DFT results

Calculations on SiHMe3 adsorbed on Ge(100)-(2×1), with one Cl on each dimer atom (molecularly adsorbed at 0.78 per nm²) with r2SCAN+rVV10 yield a shortest nonbonded distance from adsorbate H to surface Cl of 2.92 Å. With r2SCAN+rVV10, we obtain for Mo(NMe2)4 adsorbed on Si(100)-(2×1), with one Cl on each dimer atom (molecularly adsorbed at 0.85 per nm²) (remark: the gap nearly closes, so it's sensitive to the cell and method) a shortest nonbonded distance from adsorbate H to surface Cl of 2.82 Å and a largest change in Mo-N bond length on adsorption of -0.026 Å. With r2SCAN+rVV10, we obtain for Pt(MeCp)Me3 adsorbed on chlorinated monoclinic HfO2(-111), with 2.3 terminal Cl and 6.9 bridging Cl per nm² (molecularly adsorbed at 0.76 per nm²) a shortest nonbonded distance from adsorbate H to surface Cl of 2.87 Å and a largest change in Pt-C bond length on adsorption of -0.015 Å. With r2SCAN+rVV10, we obtain for ZrCp(NMe2)3 adsorbed on Si0.5Ge0.5(100)-(2×1), with one Cl on each dimer atom (coverage 0.82 per nm², intact) (remark: the gap nearly closes, so it's sensitive to the cell and method; one random arrangement of the alloy) a shortest nonbonded distance from adsorbate H to surface Cl of 2.77 Å and a largest change in Zr-C bond length on adsorption of -0.014 Å.